DFT results

Formula  Symmetry  Case  Functional  Remark  Result
Sn₂SiS₂Se₄  P3m1, trigonal  in the Sn₂GeS₂Se₄ lattice  rVV10  without LO-TO splitting  top optical phonon 396 cm⁻¹
thallium tantalum fluoride TlTaF₆  Fm3̄m, cubic  -  GGA-PBEsol  doubtful: two programs disagree under PBEsol  lowest optical phonon at the zone centre (negative if imaginary) -28.48 cm⁻¹
TaPt intermetallic  Amm2, orthorhombic  in the MoPt lattice  MACE-MPA-0 (machine-learned potential)  -  lowest optical phonon at the zone centre (negative if imaginary) 94.86 cm⁻¹
YSi  P21/m  -  BEEF-vdW  -  volume 21.5 Å³ per atom